First-principles data

amorphous WO3 with 4.1 OH per nm² (a model of tungsten's native oxide), carrying the product of O-H* + Mo(MeCp)(CO)2(NO) → O-Mo(CO)2(NO)* + MeCpH, reaction Mo(CO)2(NO)* + H2 → Mo(CO)(NO)(H2)* + CO, 1.46 nm² cell, gas at 10 Pa by transition-state theory on optB88-vdW//r²SCAN+rVV10 (remark: not checked against measurements; an approximate top, which may be no true saddle; includes a rearrangement of the surface; one patch of a glass that a learned potential made; the precursor's own reaction is doubtful) -> Arrhenius activation energy of the reaction from the adsorbed state (250 °C) 1.45 eV, log10 of the rate constant of the reaction from the adsorbed state in s⁻¹ (250 °C) 0.5
clean Cu(111), reaction Ru(tmm)(CO)3 → Ru(CO)3* + tmm* (Ru(tmm)(CO)3 = tricarbonyl(trimethylenemethane)ruthenium) at a full inhibitor layer of butanoic acid (bound by nPrCOOH → C4H7O2* + ½ H2; 6.1 per nm²), less one molecule per cell,, 1.48 nm² surface unit cell, gas-phase pressure of 10 Pa by transition-state theory on optB88-vdW//r²SCAN+rVV10 (remark: not checked against measurements; an unconfirmed saddle; the inhibitors move aside, over an unknown barrier; with estimated vibrations) -> Arrhenius activation energy of the reaction from the adsorbed state (250 °C) 2.31 eV, log10 of the rate constant of the reaction from the adsorbed state in s⁻¹ (250 °C) -9.0, log10 of the reverse rate constant in s⁻¹ (250 °C) 6.2, log10 of the forward rate per site in s⁻¹, ignoring the reverse reaction (250 °C) -18.2